orthorhombic Zr$_{2}$Fe$_{8}$SiGe$_{3}$ in Amm2, no. 38 (spin polarization neglected) was studied in HISS, where its calculated band-gap energy equals 0.00 eV.

rhombohedral LiNiC$_{2}$O$_{6}$ in R$\bar{3}$, no. 148 was studied in vdW-DF-C09, where its calculated band-gap energy equals 0.00 eV.

L11 PtCu in R-3m (-0.8% biaxial strain in the (10-10) plane) was studied in LDA, where its calculated band-gap energy equals 0.00 eV.

Within HSE06, tetragonal Be$_{2}$Cd$_{3}$SSe$_{4}$ in I$\bar{4}$m2, no. 119 (biaxial ε$_{∥}$ = +3%, (001) plane) is found to have a calculated band-gap energy of 2.08 eV.